First-principles data

Calculations on Ge substituting for Mo in alpha-MoTe$_2$ with DD-RSH-CAM yield a nearest-neighbor Ge-Te distance (charge state +1) of 2.67 Å, a Ge off-site displacement, q = +1 of 1.11 Å, a nearest-neighbor Ge-Te distance (charge state 0) of 2.68 Å, a Ge off-site displacement, q = 0 of 0.96 Å, a nearest-neighbor Ge-Te distance (charge state -1) of 2.67 Å and a Ge off-site displacement, q = -1 of 0.89 Å.